| Compound | Space group | Theory | Remark | Superconducting critical temperature Tc from the isotropic Eliashberg equations [K] |
|---|---|---|---|---|
| Tm2RuZn3 | R-3m | isotropic Eliashberg theory in r²SCAN | - | 0.3 |
| Hg7 Na1 | Fm-3m | isotropic Eliashberg theory in PBEsol | relaxed again to a volume 9% smaller than its try's | 3.0 |
| ScC | Pnma | isotropic Eliashberg theory in r²SCAN | - | 1.0 |
| Sc8N5 | R-3m | isotropic Eliashberg theory in r²SCAN | - | 0.0 |